Simulation summary

crystal; system; functional; average interatomic distance in the bonds that stretch [Å]
α-cristobalite SiO2(101) with 4.9 single silanols per nm²; "band of the Hf-O stretch of OH bonded to Hf (the highest in wavenumber of 3 such; one mode per cell) at the reacting site before the step Hf-O-H* + AlMe3 → Hf-O-AlMe2* + CH4 (earlier: HfCl4 binds at O-H and loses Cl as HCl, then H2O replaces the grafted group's Cl with OH, releasing HCl (three times)), 1.6 nm² cell"; rev-vdW-DF2; 1.925